{"compound": "(101)-oriented alpha-cristobalite SiO2 with a silanol number of 4.9 OH/nm2 (all single silanols)", "system": "reaction O-In(acac)2* + H2O → O-In(OH)(acac)* + Hacac (co-reactant's ligand exchange; following O-H* + In(acac)3 → O-In(acac)2* + Hacac; the grafted In is bonded to one O and one OH of the surface), 1.63 nm² cell", "method": "transition-state theory on HSE06-D3(BJ)//r²SCAN+rVV10", "remark": "r2SCAN+rVV10 missed its lab check on barriers; a higher saddle may lie on the way; a lower path may exist; the products lie above the transition state", "decadic logarithm of the unimolecular rate constant (s⁻¹) for reaction of the adsorbed complex at 300 °C": 4.7, "decadic logarithm of the unimolecular rate constant (s⁻¹) for reaction of the adsorbed complex at 400 °C": 5.9}
{"compound": "β-Si3N4(0001) surface with 6.0 NH2/nm² and 6.0 NH/nm²", "system": "reaction N-H* + YCp3 → N-Y(C5H5)2* + CpH (first ligand exchange), 1.50 nm² cell", "method": "transition-state theory on rev-vdW-DF2//r²SCAN+rVV10", "remark": "r2SCAN+rVV10 missed its lab check on barriers", "decadic logarithm of the unimolecular rate constant (s⁻¹) for reaction of the adsorbed complex at 100 °C": -7.8, "decadic logarithm of the unimolecular rate constant (s⁻¹) for reaction of the adsorbed complex at 200 °C": -3.5, "decadic logarithm of the unimolecular rate constant (s⁻¹) for reaction of the adsorbed complex at 300 °C": -0.7, "decadic logarithm of the unimolecular rate constant (s⁻¹) for reaction of the adsorbed complex at 400 °C": 1.2}